compound & symmetry & case & functional & remark & quadrupole coupling eQVzz/h of ²⁷Al [MHz] & field-gradient asymmetry η \\
\hline
wurtzite AlN & P63mc & C on N's site next to Hf on Al's site, charge -1, spin 1/2, about Cs symmetry, nucleus: Al with 4 N at 1.85 to 1.90 Å, 5.32 Å from the atom with the most spin, mean of 2 alike & hybrid DFT (HSE06) & the sign means little, as η is near 1 & 3.01 & 0.98 \\